Computed values

compound  space group  case  method  remark  result
Au₂BaS₄Sn  C222₁  -  an optimally tuned hybrid with spin-orbit coupling  -  calculated energy gap 1.91 eV
As₂BaSr₂  P3̄m1  -  r2SCAN  -  calculated energy gap 1.76 eV
Al₂BRe₃  P4₁32  (221)-oriented surface  r2SCAN  perhaps lowered by a distortion  surface energy σ 2.00 J m⁻²
Ba2PI  R-3m  -  r2SCAN+rVV10  -  V/N 39.9 Å³ per atom
CuInSr  Pnma  -  r2SCAN  -  ΔEf -0.31 eV per atom
Ca2BiTaO6  R3  -  r2SCAN  -  V/N 14.1 Å³ per atom
Zn3V2O8  P21/c  (100) surface  r2SCAN  -  surface energy σ 0.59 J m⁻²
Ni₁₁O₁₀  P3̄m1  -  r2SCAN  -  calculated energy gap 1.49 eV